Calculated properties

Calculations on Mg2P7Ru12 (P-6, No. 174) with DFT-r2SCAN yield a CIELAB lightness of 78, an a* of 0.00, a color parameter b* of -1 and a chroma in the CIE L*a*b* colour space of 1.
With DFT-r2SCAN, we obtain for Mg4Pd2Ga5 (P2/m) a CIELAB lightness of 90, an a* of 1, a color parameter b* of 0.00 and a chroma in the CIE L*a*b* colour space of 1.
Calculations on V6MoAl (Pm-3) with DFT-r2SCAN yield a CIELAB lightness of 83, an a* of 2, a color parameter b* of 4 and a chroma in the CIE L*a*b* colour space of 4.
Calculations on AlGa8Mg6 (R-3, No. 148) with DFT-r2SCAN yield a CIELAB lightness of 92, an a* of 0.00, a color parameter b* of 4 and a chroma in the CIE L*a*b* colour space of 4.
With DFT-r2SCAN, we obtain for HfW8Zr3 (R3m, No. 160) a CIELAB lightness of 81, an a* of -1, a color parameter b* of -1 and a chroma in the CIE L*a*b* colour space of 1.
Calculations on As2Au4Sr3 (C2/m, No. 12) with r²SCAN+rVV10 yield a CIELAB lightness of 73, an a* of -2, a color parameter b* of -1 and a chroma in the CIE L*a*b* colour space of 2.
With DFT-r2SCAN, we obtain for Au4Ca3Sn2 (C2/m, No. 12) a CIELAB lightness of 78, an a* of -1, a color parameter b* of -1 and a chroma in the CIE L*a*b* colour space of 2.
Calculations on CaAuBi (R3m) with r²SCAN+rVV10 yield a CIELAB lightness of 74, an a* of -1, a color parameter b* of -1 and a chroma in the CIE L*a*b* colour space of 2.
Calculations on Sb3Sr (C2/m, No. 12) with r²SCAN+rVV10 yield a CIELAB lightness of 76, an a* of -1, a color parameter b* of -2 and a chroma in the CIE L*a*b* colour space of 2.
With DFT-r2SCAN, we obtain for Mo2Pt (I41/amd, No. 141) a CIELAB lightness of 84, an a* of 2, a color parameter b* of 2 and a chroma in the CIE L*a*b* colour space of 2.
Calculations on Ba3BiO9Sb2 (P-3m1, No. 164) with DFT-r2SCAN yield a CIELAB lightness of 46, an a* of 0.00, a color parameter b* of -21 and a chroma in the CIE L*a*b* colour space of 21.
Calculations on AuCu8Ni2 (C2/m, No. 12) with DFT-r2SCAN yield a CIELAB lightness of 84, an a* of 0.00, a color parameter b* of 5 and a chroma in the CIE L*a*b* colour space of 5.